First-principles data

HRhSiTh in P4/nmm by r2SCAN -> unscreened Drude plasma frequency ħω_p 3.24 eV, minimum unscreened plasma energy over polarizations 3.15 eV, energy of the lowest plasmon mode 16.30 eV, absorptance averaged over the solar spectrum in the opaque limit 50 %, T_vis of a 10 nm film 25 %, hyperbolic spectral bandwidth Δ(ħω) 0.00 eV
In3La3Pd2Rh in P-62m by r2SCAN -> unscreened Drude plasma frequency ħω_p 3.42 eV, minimum unscreened plasma energy over polarizations 3.18 eV, energy of the lowest plasmon mode 11.99 eV, plasmonic FOM (−Re ε/Im ε) at 633 nm 0.06, absorptance averaged over the solar spectrum in the opaque limit 44 %, T_vis of a 10 nm film 30 %